DFT results

Task: estimate the r²SCAN result for chalcopyrite MgSiN<sub>2</sub> (-1.6% [001] uniaxial strain).
Answer: atomic volume 10.5 Å^3/atom

Task: estimate the PBE result for CsYTi<sub>2</sub>O<sub>6</sub> [P4/mmm].
Answer: atomic volume 12.5 Å^3/atom

Task: estimate the Tersoff (force field) result for wurtzite BeO [P6<sub>3</sub>mc] (-1.5% [0001] uniaxial strain).
Answer: E<sub>strain</sub> 2.570 meV per atom and stress along the uniaxial loading direction (positive for tension) -7.433 GPa

Q: What does PBEsol give for ZnGa<sub>2</sub>S<sub>2</sub>Se<sub>2</sub> [C2]?
A: The lattice constant a is 7.539 Å, the cell parameter along the b axis is 10.57 Å, the c is 5.373 Å, the volumetric mass density is 4.612 g/cm3, the mean nearest-neighbour (NN) spacing is 2.334 Å and the β (conventional cell) is 134.1 degrees.